Simulation summary

Crystal; Space group; System; Method; Remark; Result
Ba2TeSe3; Immm, orthorhombic; free holes; r2SCAN with spin–orbit coupling; The undoped crystal's own electrons and holes change the coefficient by 10 μV/K or more up to 10²¹ per cm³ at 300 K, up to 10²¹ at 600 K and up to 10²¹ at 900 K, and the second set's often at heavier doping and lower temperature too. Those values, of which some even have their sign reversed, hang on the overlap, and on giving electrons and holes the same relaxation time. r2SCAN can close a real gap. HSE06 gives these bands no gap; "Seebeck coefficient at 300 K (doping 1e+18 per cm³) -1 μV/K; Seebeck coefficient at 300 K (doping 1e+19 per cm³) -1 μV/K; Seebeck coefficient at 300 K (doping 1e+21 per cm³) -4 μV/K"
bilayer with GeI2 on top of BiClTe; -; -; r2SCAN+rVV10 with HSE06 band edges; this method failed a lab check: barrier for holes; hole barrier from the lower sheet into the upper 0.392 eV
C14 NbCo2; P63/mmc; -; DFT-r2SCAN; -; "spin wave stiffness 520 meV Å²; exchange stiffness 20 pJ/m"
Ag2HgGeF8; P2/m; -; DFT-r2SCAN; -; "field gradient Vzz (Hg) -42.8 ×10²¹ V/m²; field gradient's asymmetry (Hg) 0.67; quadrupole coupling size (Hg) 400 MHz; highest NQR line (Hg) 215 MHz"